When an N atom (in C12H31MoN4; bonded to C and Mo; accepting an H bond from O; one of 2 alike) of reacted Mo(NtBu)2(NMe2)2 (turned into C12H31MoN4 (with H from the slab, on O)) on amorphous SiO2 with 4.1 OH per nm² (coverage 0.34 per nm²) is calculated with HSE06 ΔSCF on r2SCAN+rVV10 geometries (remark: not checked against measurements; one small patch, and a learned potential made the glass; the surface is metastable, as it has a lower form; other products may be lower), the core-level N 1s binding-energy shift (relative to N bonded to C and Mo in gaseous Mo(NtBu)2(NMe2)2) is 0.18 eV.
We ran HSE06 ΔSCF on r2SCAN+rVV10 geometries on an N atom (in C9H24HfN3; bonded to 2 C and Hf; one of 3 alike) of the adsorbed product of the step O-H* + Hf(NEtMe)4 → O-Hf(NEtMe)3* + HNEtMe on Si(100)-(2×1):H,OH with one of each on every dimer and all OH along the same edge of the row (adsorbate coverage of 0.85 per nm²) (remark: not checked against measurements; the product may have lower forms) and found that its core-level N 1s binding-energy shift (relative to N bonded to 2 C and Hf in gaseous Hf(NEtMe)4) is -0.32 eV.
When an N atom (in C9H17N2Zr; bonded to 2 C and Zr) of reacted ZrCp(NMe2)3 (split into C9H17N2Zr (on Mo and O) and C2H6N (on Mo)) on Mo(110), with half a layer of O in threefold hollows (2×1) (coverage 0.89 per nm²) is calculated with RPBE ΔSCF on r2SCAN+rVV10 geometries (remark: not checked against measurements; other products may be lower), the core-level N 1s binding-energy shift (relative to N bonded to 2 C and Zr in gaseous ZrCp(NMe2)3, after adding the adsorbate-free surface's work function) is 0.02 eV.
We ran HSE06 ΔSCF on r2SCAN+rVV10 geometries on an N atom (bonded to 2 C, and to Al of the surface) of intact adsorbed pyridine on clean AlN(10-10) slab (adsorbate coverage of 1.08 per nm²) (remark: not checked against measurements; less sure, as electrons probably drifted into a level that the hole pulls down) and found that its core-level N 1s binding-energy shift (relative to N bonded to 2 C in gaseous pyridine) is 0.88 eV.
When the Rh interstitial (Rh_i) in β-Si3N4 (charge -1, atom: N with 3 Si at 1.74 to 1.76 Å and 1 Rh at 2.35 Å, 2.4 Å from the defect) is calculated with r2SCAN ΔSCF (remark: such values missed their lab check), the core-level N 1s binding-energy shift (relative to the same site in the perfect crystal) is -0.30 eV, the core-level N 1s binding-energy shift (relative to the mean over N's sites in the perfect crystal) is -0.20 eV, the initial-state part of the N 1s shift (relative to the same site in the perfect crystal) is 0.05 eV and the final-state (screening) part of the N 1s shift (relative to the same site in the perfect crystal) is -0.35 eV.
We ran PBEsol ΔSCF on r2SCAN+rVV10 geometries on an N atom (bonded to 2 C, and to Hf of the surface) of intact adsorbed pyridine on bare m-HfO2(001) surface (adsorbate coverage of 0.95 per nm²) (remark: not checked against measurements; the surface is metastable, as it has a lower form; a bond of the surface opens) and found that its core-level N 1s binding-energy shift (relative to N bonded to 2 C in gaseous pyridine) is 1.13 eV.
We ran r2SCAN ΔSCF on r2SCAN+rVV10 geometries on an N atom (in C9H24HfN3; bonded to 2 C and Hf) of the adsorbed product of the step Hf(NEtMe)4 → Hf(NEtMe)3* + NEtMe* on clean Ge(100)-p(2×2) surface with asymmetric dimers (adsorbate coverage of 0.78 per nm²) (remark: not checked against measurements; the product may have lower forms) and found that its core-level N 1s binding-energy shift (relative to N bonded to 2 C and Hf in gaseous Hf(NEtMe)4) is 0.31 eV, its initial-state part of the N 1s shift (relative to N bonded to 2 C and Hf in gaseous Hf(NEtMe)4) is 1.86 eV and its final-state (screening) part of the N 1s shift (relative to N bonded to 2 C and Hf in gaseous Hf(NEtMe)4) is -1.55 eV.
When an N atom (in C8H21N2Si; bonded to H, C and Si, and to Si of the surface) of reacted SiH2(NHtBu)2 (split into C8H21N2Si (on Co and Si) and H (on Co and Si)) on pristine CoSi2(111) terminated by a complete Si–Co–Si triple layer (adsorbate coverage of 0.91 per nm²) is calculated with RPBE ΔSCF on r2SCAN+rVV10 geometries (remark: not checked against measurements; other products may be lower), the core-level N 1s binding-energy shift (relative to N bonded to H, C and Si in gaseous SiH2(NHtBu)2, after adding the adsorbate-free surface's work function) is 0.42 eV.
We ran r2SCAN ΔSCF on the vacancy–H complex (V_Ga–H_i) in GaN (charge -2, atom: N with 1 H at 1.04 Å and 3 Ga at 1.94 to 1.95 Å, 1.0 Å from the defect) (remark: such values missed their lab check) and found that its core-level N 1s binding-energy shift (relative to the perfect crystal) is -0.08 eV, its initial-state part of the N 1s shift (relative to the perfect crystal) is -0.50 eV and its final-state (screening) part of the N 1s shift (relative to the perfect crystal) is 0.42 eV.
We ran r2SCAN ΔSCF on HSE06 geometries on an N atom (bonded to 3 Si at 1.76 to 1.78 Å; 1.8 Å from the defect's centre; 0.9 Å into the 4H-SiC from the interface) at a Si dangling bond (backed by two C and one N) (charge 0; spin moment 1 μB; 0.7 Å into the 4H-SiC from the interface) in a stack of nitrided SiO2 on 4H-SiC(11-20) (remark: atoms' shifts narrowly missed their lab check; one small model of the interface; the mean of any spin-split line) and found that its core-level N 1s binding-energy shift (relative to the same atom without the defect) is -0.03 eV.
We ran PBEsol ΔSCF on r2SCAN+rVV10 geometries on an N atom (in C9H24HfN3; bonded to 2 C and Hf) of the adsorbed product of the step Hf(NEtMe)4 → Hf(NEtMe)3* + NEtMe* on clean TiN(100) slab (adsorbate coverage of 0.86 per nm²) (remark: not checked against measurements; the product may have lower forms; the hole is probably overscreened in this small cell) and found that its core-level N 1s binding-energy shift (relative to N bonded to 2 C and Hf in gaseous Hf(NEtMe)4, after adding the adsorbate-free surface's work function) is -0.94 eV.
We ran PBEsol ΔSCF on r2SCAN+rVV10 geometries on an N atom (bonded to N, and to Si and 2 Ti of the surface; one of 2 alike) of intact adsorbed N2 on bare C54-TiSi2(001) (coverage 0.64 per nm²) (remark: not checked against measurements; the thin slab distorts; the surface is metastable, as it has a lower form; a bond of the surface opens) and found that its core-level N 1s binding-energy shift (relative to N bonded to N in gaseous N2, after adding the adsorbate-free surface's work function) is -7.72 eV.
When an N atom (bonded to 2 H and N; donating an H bond to O) of intact adsorbed N2H4 on (2×2)-O_hcp/Ru(0001) at θ_O = 0.25 (adsorbate coverage of 0.99 per nm²) is calculated with RPBE ΔSCF on r2SCAN+rVV10 geometries (remark: not checked against measurements), the core-level N 1s binding-energy shift (relative to N bonded to 2 H and N in gaseous N2H4, after adding the adsorbate-free surface's work function) is -1.50 eV.
When an N atom (bonded to 3 F, and to Ir of the surface) of intact adsorbed NF3 on bare Ir(111) (coverage 0.98 per nm²) is calculated with r2SCAN ΔSCF on r2SCAN+rVV10 geometries (remark: not checked against measurements; at best metastable, as a reacted form is lower), the core-level N 1s binding-energy shift (relative to N bonded to 3 F in gaseous NF3, after adding the adsorbate-free surface's work function) is -3.57 eV, the initial-state part of the N 1s shift (relative to N bonded to 3 F in gaseous NF3, after adding the adsorbate-free surface's work function) is 1.92 eV and the final-state (screening) part of the N 1s shift (relative to N bonded to 3 F in gaseous NF3, after adding the adsorbate-free surface's work function) is -5.49 eV.
When C replacing N (CN) in Si2N2O in Cmc21, orthorhombic (charge -1, atom: N with 3 Si at 1.70 to 1.75 Å, 2.8 Å from the defect) is calculated with HSE06 ΔSCF on r2SCAN geometries (remark: such values missed their lab check), the core-level N 1s binding-energy shift (relative to the perfect crystal) is -0.95 eV.
We ran HSE06 ΔSCF on r2SCAN+rVV10 geometries on an N atom (in C4H12NSi; bonded to 2 C and Si; accepting an H bond from O) of the adsorbed product of the step O-H* + SiH2(NEt2)2 → O-SiH2(NEt2)* + HNEt2 on hydroxylated (0001) surface of α-Al2O3 with a bridging OH density of 15.3 nm⁻² (adsorbate coverage of 0.73 per nm²) (remark: not checked against measurements; the product may have lower forms) and found that its core-level N 1s binding-energy shift (relative to N bonded to 2 C and Si in gaseous SiH2(NEt2)2) is -0.73 eV.
We ran r2SCAN ΔSCF on r2SCAN+rVV10 geometries on an N atom (bonded to 2 Ni and 3 Al of the surface) of adsorbed atomic N on clean NiAl(110) slab (adsorbate coverage of 1.08 per nm²) (remark: not checked against measurements; a bond of the surface opens) and found that its core-level N 1s binding-energy shift (relative to N bonded to 3 H in gaseous NH3, after adding the adsorbate-free surface's work function) is -4.04 eV, its initial-state part of the N 1s shift (relative to N bonded to 3 H in gaseous NH3, after adding the adsorbate-free surface's work function) is 1.65 eV and its final-state (screening) part of the N 1s shift (relative to N bonded to 3 H in gaseous NH3, after adding the adsorbate-free surface's work function) is -5.69 eV.